formula & system & method & remark & log K for binding at 25 °C & standard Gibbs free energy of reaction at 25 °C [kJ/mol] \\
\hline
solution-phase equilibrium C$_2$H$_8$N$_2$ + [Ni(H$_2$O)$_6$]²⁺ ⇌ [Ni(C$_2$H$_8$N$_2$)(H$_2$O)$_4$]²⁺ + 2 H$_2$O (solvent: water) & ligand, in any protonation state: ethylenediamine & ωB97M-V/SMD//B3LYP-D4 with no outer waters & this method missed its lab check; the method's mean absolute error on like measurements is 8.1 log units & 13.7 & -78.4 \\